cubic Y2O3 [Ia-3], Ge on Y's site next to Zr on Y's site, charge 0, on the Y site with 6 O at 2.28 Å and the Y site with 6 O at 2.25 to 2.33 Å | r2SCAN meta-GGA (remark: such values missed their lab check) | defect-induced change in the 1s binding energy of one oxygen atom 3.4 Å from the center of the defect (initial-state model, relative to the perfect crystal) 0.12 eV | defect-induced change in the 1s binding energy of one oxygen atom 3.6 Å from the center of the defect (initial-state model, relative to the perfect crystal) 0.48 eV | defect-induced change in the 1s binding energy of one oxygen atom 3.7 Å from the center of the defect (initial-state model, relative to the perfect crystal) 0.43 eV | defect-induced change in the 1s binding energy of one oxygen atom 3.9 Å from the center of the defect (initial-state model, relative to the perfect crystal) 0.21 eV
m-ZrO₂, defect pair of a Hf-on-Zr substitution and an O monovacancy, charge state 0, at the O site coordinated by 4 Zr at 2.15–2.27 Å | r2SCAN meta-GGA (remark: such values missed their lab check) | initial-state O 1s core-level shift (CLS) in binding energy vs. pristine bulk, mean over 2 atoms 2.1 Å from the defect centre 0.06 eV | initial-state O 1s core-level shift (CLS) in binding energy vs. pristine bulk, mean over 2 atoms 2.3 Å from the defect centre 0.01 eV | defect-induced change in the 1s binding energy of one oxygen atom 2.9 Å from the center of the defect (initial-state model, relative to the perfect crystal) 0.07 eV | defect-induced change in the 1s binding energy of one oxygen atom 3.0 Å from the center of the defect (initial-state model, relative to the perfect crystal) 0.01 eV | initial-state O 1s core-level shift (CLS) in binding energy vs. pristine bulk, mean over 2 atoms 3.2 Å from the defect centre 0.01 eV | initial-state O 1s core-level shift (CLS) in binding energy vs. pristine bulk, mean over 2 atoms 3.4 Å from the defect centre 0.15 eV
HfSiO₄ [I4₁/amd, #141], defect pair of an Al-on-Si substitution and a Ti-on-Hf substitution, charge state -1 | r2SCAN meta-GGA (remark: such values missed their lab check) | defect-induced change in the 1s binding energy of one oxygen atom 0.5 Å from the center of the defect (initial-state model, relative to the perfect crystal) -0.54 eV | defect-induced change in the 1s binding energy of one oxygen atom 2.3 Å from the center of the defect (initial-state model, relative to the perfect crystal) -0.35 eV | defect-induced change in the 1s binding energy of one oxygen atom 2.4 Å from the center of the defect (initial-state model, relative to the perfect crystal) -0.35 eV | defect-induced change in the 1s binding energy of one oxygen atom 2.7 Å from the center of the defect (initial-state model, relative to the perfect crystal) -0.34 eV | initial-state ΔE_B(O 1s) w.r.t. perfect crystal (avg. of 2 atoms at r = 2.8 Å from defect center, lower-valued of 2 site types at this r) -1.06 eV | O 1s BE(defective) − BE(pristine), initial state only, 2-atom mean for the higher-valued of 2 kinds of site at 2.8 Å from the defect centre -0.18 eV
cubic Sc₂O₃, defect pair of a Mg-on-Sc substitution and a N-on-O substitution, charge state 0, at the Sc site coordinated by 6 O at 2.08–2.16 Å | r2SCAN meta-GGA (remark: such values missed their lab check) | defect-induced change in the 1s binding energy of one oxygen atom 3.5 Å from the center of the defect (initial-state model, relative to the perfect crystal) -0.30 eV | defect-induced change in the 1s binding energy of one oxygen atom 3.9 Å from the center of the defect (initial-state model, relative to the perfect crystal) -0.07 eV | defect-induced change in the 1s binding energy of one oxygen atom 4.0 Å from the center of the defect (initial-state model, relative to the perfect crystal) -0.09 eV
α-quartz SiO₂ [P3₂21, #154], defect pair of a B-on-Si substitution and K in an interstitial position, charge state 0 | r2SCAN meta-GGA (remark: such values missed their lab check) | oxygen 1s initial-state core-level shift (CLS) in binding energy with respect to the pristine crystal, for the one atom with the lower value among 2 inequivalent types 1.5 Å from the center of the defect -0.95 eV | initial-state ΔE_B(O 1s) w.r.t. perfect crystal (one atom at r = 1.5 Å from defect center, higher-valued of 2 site types at this r) -0.80 eV | defect-induced change in the 1s binding energy of one oxygen atom 2.0 Å from the center of the defect (initial-state model, relative to the perfect crystal) -0.96 eV | defect-induced change in the 2p binding energy of one silicon atom 2.7 Å from the center of the defect (initial-state model, relative to the perfect crystal) -0.03 eV | defect-induced change in the 1s binding energy of one oxygen atom 2.8 Å from the center of the defect (initial-state model, relative to the perfect crystal) -1.13 eV | defect-induced change in the 2p binding energy of one silicon atom 3.0 Å from the center of the defect (initial-state model, relative to the perfect crystal) -0.32 eV
ordered Hf₀.₅Zr₀.₅O₂ [Pc, #7], defect pair of a C-on-O substitution and a Ta-on-Hf substitution, polar orthorhombic polymorph, (001) planes occupied alternately by hafnium and zirconium, defect of net charge -3 at the oxygen position 2.13 to 2.25 Å from 2 Hf and 2.13 to 2.26 Å from 2 Zr | r2SCAN meta-GGA (remark: such values missed their lab check) | oxygen 1s initial-state core-level shift (CLS) in binding energy with respect to the pristine crystal, for the one atom with the lower value among 2 inequivalent types 2.2 Å from the center of the defect -0.40 eV | initial-state ΔE_B(O 1s) w.r.t. perfect crystal (one atom at r = 2.2 Å from defect center, higher-valued of 2 site types at this r) -0.08 eV | initial-state O 1s core-level binding energy shift relative to pristine bulk for an atom 2.7 Å from the defect center (3rd highest value among 3 inequivalent site types at that distance) -0.87 eV | initial-state ΔE_B(O 1s) w.r.t. perfect crystal (one atom at r = 2.7 Å from defect center, 2nd highest value of 3 site types at this r) -0.57 eV | initial-state ΔE_B(O 1s), defective minus perfect crystal, for a single atom 2.7 Å from the defect centre (highest signed value of 3 site types there) -0.31 eV | defect-induced change in the 1s binding energy of one oxygen atom 3.0 Å from the center of the defect (initial-state model, relative to the perfect crystal) -0.22 eV
monoclinic HfO₂, defect pair of an In-on-Hf substitution and an O monovacancy, charge state -3, at the O site coordinated by 3 Hf at 2.04–2.14 Å | r2SCAN meta-GGA (remark: such values missed their lab check) | initial-state O 1s core-level binding energy shift relative to pristine bulk for an atom 2.3 Å from the defect center (3rd highest value among 3 inequivalent site types at that distance) -0.85 eV | initial-state ΔE_B(O 1s) w.r.t. perfect crystal (one atom at r = 2.3 Å from defect center, 2nd highest value of 3 site types at this r) -0.76 eV | initial-state ΔE_B(O 1s), defective minus perfect crystal, for a single atom 2.3 Å from the defect centre (highest signed value of 3 site types there) -0.63 eV | defect-induced change in the 1s binding energy of one oxygen atom 2.6 Å from the center of the defect (initial-state model, relative to the perfect crystal) -0.91 eV | initial-state O 1s core-level binding energy shift relative to pristine bulk for an atom 3.2 Å from the defect center (3rd highest value among 3 inequivalent site types at that distance) -1.10 eV | O 1s binding-energy shift from the defect-free crystal in the initial-state approximation (average of 2 atoms 3.2 Å from the defect center, 2nd highest shift of 3 distinct groups at that distance) -0.53 eV
sapphire (Al₂O₃), defect pair of a F-on-O substitution and an Y-on-Al substitution, charge state +1 | r2SCAN meta-GGA (remark: such values missed their lab check) | defect-induced change in the 1s binding energy of one oxygen atom 2.1 Å from the center of the defect (initial-state model, relative to the perfect crystal) 0.25 eV | oxygen 1s initial-state core-level shift (CLS) in binding energy with respect to the pristine crystal, for the one atom with the lower value among 2 inequivalent types 2.2 Å from the center of the defect 0.15 eV | O 1s BE(defective) − BE(pristine), initial state only, 2-atom mean for the higher-valued of 2 kinds of site at 2.2 Å from the defect centre 0.32 eV | defect-induced change in the 1s binding energy of one oxygen atom 2.7 Å from the center of the defect (initial-state model, relative to the perfect crystal) 0.58 eV | defect-induced change in the 1s binding energy of one oxygen atom 3.1 Å from the center of the defect (initial-state model, relative to the perfect crystal) 0.13 eV | oxygen 1s initial-state core-level shift (CLS) in binding energy with respect to the pristine crystal, for the one atom with the lower value among 2 inequivalent types 3.3 Å from the center of the defect 0.41 eV